DFT results

According to r²SCAN, Pt on Si's site in beta-Si3N4 in P63/m (in its lowest form at each charge) (remark: not checked against measurements) has a relaxation volume (charge 0) of 6.3 Å³, a slope of the formation energy with tensile biaxial strain in the (001) plane (charge 0) of -186 meV/%, a slope of the formation energy with tensile strain under uniaxial stress along [100] (charge 0, minimum over orientations) of -233 meV/% and a slope of the formation energy with tensile strain under uniaxial stress along [100] (charge 0, maximum over orientations) of 45 meV/%.